Computed values

[mBEEF] Zn3Hg3S2Se4 in P3m1, neutral Hg_Zn center (site 3 of 3), 48-atom simulation cell, with respect to the elemental phases (remark: doubtful: it includes the strain energy of another functional's geometry): E_f = 1.22 eV
[PET-OMAD-S (machine-learned potential)] Ba2IrAgN in P4/mmm, neutral Ba vacancy, 30-atom cell, from the pure elements: E_f = 2.27 eV
[MACE-MPA-0 (machine-learned potential)] Zn2CdMg3S6 in Cm, neutral Zn_Mg center (site 3 of 3), 36-atom simulation cell, with respect to the elemental phases: E_f = 1.22 eV
[PBEsol] LaBi2AlO6 in R3, neutral La-on-Bi antisite (site 1 of 2), 30-atom cell, from the pure elements: E_f = -5.35 eV